First-principles data

Rb2CaZn2S4 (C2/m), (010) surface, 5.9 Å film | PET-OMat-S (machine-learned potential) | surface energy: 0.53 J/m2
monoclinic Nb4Ru(100) (C2/m), 12.9 Å thick | r2SCAN+SOC (remark: doubtful: it includes the strain energy of another functional's geometry) | surface energy: 2.97 J/m2
orthorhombic Ca2SiS4 (calcium thiosilicate) (Fddd), (001)-oriented surface, 11.2 Å thick | PET-OMat-S (machine-learned potential) | surface energy: 0.36 J/m2
orthorhombic TaTi3W4(100) (Cmm2), 6.3 Å thick | optB88-vdW (remark: doubtful: it includes the strain energy of another functional's geometry) | surface energy: 3.03 J/m2